First-principles data

Na2Te(110) (Fm-3m) on Y2Ti2O7(110) (Fd-3m) was studied in r2SCAN+rVV10 with HSE06 band edges, where its E_v(film) - E_v(substrate) equals 2.54 eV and its E_c(film) - E_c(substrate) equals 0.755 eV. the Al(110) (Fm-3m)/LaGaO3(100) (Pnma) interface was studied in r2SCAN+rVV10 with HSE06 band edges (remark: this method failed a lab check: a barrier's change between two metals on one substrate), where its n-type barrier height equals 1.94 eV and its p-type barrier height equals 3.56 eV. Pm-3m FeCo(110) on Fm-3m Ar(100) was studied in r2SCAN+rVV10 (remark: this method failed a lab check: work of separation), where its interfacial work of separation equals 0.169 J m⁻². Within r2SCAN+rVV10, SiSe2(010) (Ibam) on InP(100) (F-43m) is found to have an interfacial work of separation of 0.367 J m⁻², a shortest distance across the interface of 3.15 Å and a potential step due to the interface dipole of -0.772 eV. Within r2SCAN+rVV10, GdGaO3(001) (Pnma) on LaTaO4(100) (P2_1/c), lattice match 2 is found to have an interfacial work of separation of 1.68 J m⁻², a shortest distance across the interface of 2.27 Å and a potential step due to the interface dipole of 0.738 eV. GeTe(111) (Fm-3m) on ZnS(10-10) (P6_3mc) [4H polytype] was studied in r2SCAN+rVV10, where its interfacial work of separation equals 0.441 J m⁻², its shortest distance across the interface equals 2.42 Å and its potential step due to the interface dipole equals -0.662 eV. Pnma SnS(100) on P4mm BaTiO3(210) was studied in r2SCAN+rVV10, where its shortest distance across the interface equals 2.15 Å. P63/mmc Mg(10-11) on Pnma Ca2Ge(001) was studied in r2SCAN+rVV10 with HSE06 band edges (remark: this method failed a lab check: a barrier's change between two metals on one substrate), where its n-type barrier height equals 0.368 eV and its p-type barrier height equals 0.327 eV. AsTeSe2 in #1 was studied in HSE06, where its computed VBM–CBM gap equals 1.3 eV. Within r2SCAN+rVV10, Ta5Si3(101) (I4/mcm) on Sr2Sn(100) (Pnma) (remark: this method failed a lab check: work of separation) is found to have an interfacial work of separation of 1.79 J m⁻². Within r2SCAN+rVV10 with HSE06 band edges, BaCu2O2(101) (I4_1/amd) on Ba2ZnO3(001) (C2/c) is found to have an E_v(film) - E_v(substrate) of 1.00 eV and an E_c(film) - E_c(substrate) of -0.885 eV. SrTe(100) (Fm-3m) on MoO3(100) (Pnma) was studied in r2SCAN+rVV10, where its interfacial work of separation equals 0.446 J m⁻², its shortest distance across the interface equals 2.51 Å and its potential step due to the interface dipole equals -1.85 eV. Within r2SCAN+rVV10, Ag2BaGeS4(001) (I-42m) on SiC(100) (F-43m) is found to have a shortest distance across the interface of 1.78 Å. Within r2SCAN+rVV10 with HSE06 band edges, Fm-3m Al(110) on R-3m KNdTe2(10-14) (remark: this method failed a lab check: a barrier's change between two metals on one substrate; 4f levels left out) is found to have an n-type barrier height of 0.534 eV and a p-type barrier height of 1.06 eV. P42/nmc ZrO2(001) on Fd-3m CoAl2O4(100) was studied in r2SCAN+rVV10 with HSE06 band edges, where its E_v(film) - E_v(substrate) equals -1.02 eV and its E_c(film) - E_c(substrate) equals -0.412 eV. Within r2SCAN+rVV10, ZrGeSb in P4/nmm is found to have a V/N of 21 Å3/atom.